Compound  Symmetry  Method  Remark  Incompressibility [GPa]
rhombohedral SSeW  R3m  rVV10  -  55
VMnFeMg  P-43m  DFT (PBEsol)  doubtful  125